DFT results

## Si(110) surface with all other surface sites capped by H, reaction GeCl4(g) → GeCl3* + Cl* (dissociative adsorption) at two bonded surface atoms (bare Si and bare Si), 1.25 nm² cell
transition-state theory on RPBE//r2SCAN+rVV10 results
remark: r2SCAN+rVV10 missed its lab check on barriers
decadic logarithm of the rate per available site in 1/s, from the gas phase over the barrier, at 1 Torr and 400 °C: -2.7
decadic logarithm of the rate per available site in 1/s, from the gas phase over the barrier, at 1 Torr and 600 °C: -1.6
decadic logarithm of the rate per available site in 1/s, from the gas phase over the barrier, at 1 Torr and 800 °C: -0.9
decadic logarithm of the rate per available site in 1/s, from the gas phase over the barrier, at 1 Torr and 1000 °C: -0.4

## tetragonal P42/nmc Hf0.5Zr0.5O2 with Ba substituting 6.25% of the cation sites and charge-compensating vacancies on 3.12% of the O sites, clamped to the polar phase's (111) plane at +2% biaxial strain, in its own lowest orientation, one quasi-random Hf15Zr15Ba2O62 cell
LDA results
remark: not checked against measurements; the tetragonal cell is distorted, and is tetragonal only on average
orientationally averaged ε_∞: 5.25